{"formula": "Nb6WPd", "sg": "I4/mmm, #139", "xc": "r2SCAN+D3(BJ)-ATM", "N(E) within ~0.2 eV of EF [states/eV per atom]": 0.721}
{"formula": "ScAs", "sg": "P63/mmc, #194", "case": "in the ScSb lattice", "xc": "r²SCAN", "N(E) within ~0.2 eV of EF [states/eV per atom]": 0.128, "Voigt–Reuss–Hill shear modulus [GPa]": 35.28, "isotropic Young's modulus in the Voigt–Reuss–Hill (VRH) scheme [GPa]": 78.90, "elastic constant C11 [GPa]": 80.08, "elastic constant C12 [GPa]": 14.21, "elastic constant C13 [GPa]": 0.62}
{"formula": "HfNi4Hg", "sg": "F-43m, #216", "xc": "AM05", "N(E) within ~0.2 eV of EF [states/eV per atom]": 0.690}
{"formula": "Cr3Re4", "sg": "I4/mmm, #139", "case": "[100], [001] shear strain component = +0.75%", "xc": "r²SCAN", "N(E) within ~0.2 eV of EF [states/eV per atom]": 0.964, "elastic strain energy [meV/atom]": 0.336, "τ [GPa]": 1.101}
{"formula": "Sc6N", "sg": "P-31m, #162", "xc": "WC", "N(E) within ~0.2 eV of EF [states/eV per atom]": 1.704}
{"formula": "VNbWRu3", "sg": "P4mm, #99", "case": "(001)-plane biaxial strain: -0.8%", "xc": "GGA-PBEsol", "N(E) within ~0.2 eV of EF [states/eV per atom]": 0.990, "elastic strain energy [meV/atom]": 1.920, "mean in-plane stress (negative in compression) [GPa]": -2.268}
{"formula": "MoPt2", "sg": "Immm, #71", "case": "at 8 GPa", "xc": "DFT-LDA", "N(E) within ~0.2 eV of EF [states/eV per atom]": 0.586, "mean carrier speed at the Fermi energy [10⁵ m/s]": 5.560}
{"formula": "Mn2Zr2CSi2", "sg": "I4/mmm, #139", "xc": "HSE", "remark": "doubtful: the run may have ended in a false, metastable or unconverged electronic or spin state", "N(E) within ~0.2 eV of EF [states/eV per atom]": 0.372, "near-EF spin polarization [%]": 8.25, "largest local spin magnetic moment μ_spin [μ_B]": 1.594}
{"formula": "FeCo2Ni", "sg": "I-4m2, #119", "xc": "HSE12", "N(E) within ~0.2 eV of EF [states/eV per atom]": 0.304, "near-EF spin polarization [%]": -35.32, "largest local spin magnetic moment μ_spin [μ_B]": 3.383}
{"formula": "SnGe3", "sg": "P-4m2", "xc": "mBEEF", "N(E) within ~0.2 eV of EF [states/eV per atom]": 0.030}
{"formula": "W2Ta3Ni", "sg": "Cm, #8", "case": "in the W2Mo3Ni lattice", "xc": "HSE", "N(E) within ~0.2 eV of EF [states/eV per atom]": 0.615}
{"formula": "Ba2SnAs2", "sg": "Immm", "xc": "r²SCAN", "N(E) within ~0.2 eV of EF [states/eV per atom]": 0.287}
{"formula": "Zr4AlSiC2", "sg": "P-6m2, #187", "xc": "GGA-PBEsol", "N(E) within ~0.2 eV of EF [states/eV per atom]": 0.379}
{"formula": "Ni5GaP", "sg": "P4/mmm, #123", "case": "+1.6% biaxial strain in (100), no Poisson relaxation", "xc": "HSE12", "N(E) within ~0.2 eV of EF [states/eV per atom]": 0.088, "elastic strain energy [meV/atom]": 7.908, "mean in-plane stress (negative in compression) [GPa]": 6.712}
{"formula": "Rh4Zn3As", "sg": "I4/mmm, #139", "case": "in the Rh4Zn3Sb lattice", "xc": "r²SCAN", "N(E) within ~0.2 eV of EF [states/eV per atom]": 0.269}
{"formula": "Ti3Ru3Si2Ge", "sg": "P-6", "xc": "MGGAC", "N(E) within ~0.2 eV of EF [states/eV per atom]": 0.580}